Simulation summary

In2Ga4Te5Se, neutral antisite Ga on the In sublattice (Ga_In) (next to 1 Ga, 2 Se and 1 Te) in a sheet, 36 atoms/cell
functional: LDA
remark: doubtful
EA: 3.9 eV

RbMgSbBr6 (11-20) surface in P312, film thickness 10.6 Å
functional: r²SCAN
EA: 3.8 eV

calcium metavanadate (001) surface in C2/c, film thickness 11.1 Å
functional: HSE06
EA: 3.7 eV

CaZnTeO5 (110) surface in C2/c, film thickness 10.1 Å
functional: r²SCAN
EA: 3.7 eV

PoGa2Se4 (100) surface in I4/m, film thickness 11.3 Å
functional: TASK
EA: 4.2 eV

YTaN2O in Pmc21, (010) surface, 6.1 Å film
functional: GGA-PBEsol
EA: 3.8 eV

strontium trisulfide, (100)-cut slab, ≈13-Å-thick layer
functional: vdW-DF-cx
EA: 4.1 eV

Hf2S3Se in Pm, sheet, 4 layers
functional: HSE06+D3
remark: doubtful
EA: 5.1 eV

ordered BaSe0.5Te0.5 (010) surface in Pmmn, film thickness 16.9 Å
functional: GGA-PBEsol
EA: 2.7 eV

LiSrBi (100) surface in Pnma, film thickness 16.2 Å
functional: r²SCAN
EA: 3.0 eV

GeTe2 in I-42d, (110) surface, 16.4 Å film
functional: HSEsol+SOC
EA: 4.8 eV

ordered W0.5Mo0.5SSe in C2/m, ultrathin sheet, N = 2 layers
functional: vdW-DF3-opt2
EA: 4.6 eV

ordered WSe0.5Te1.5 in P2/m, ultrathin sheet, N = 4 layers
functional: r²SCAN
EA: 3.6 eV

Cs2CuBrCl6 in I4/mmm, (100) surface, 7.5 Å film
functional: SG4
EA: 5.7 eV

SrBe2PAs (100) surface in I4mm, film thickness 7.4 Å
functional: HSE06
remark: doubtful: the cells may differ in a second way, such as a distortion that only some of them made, so their differences needn't come from the stated change
EA: 3.4 eV

LaNb2O6 (110) surface in C2/m, film thickness 14.7 Å
functional: r²SCAN
EA: 3.0 eV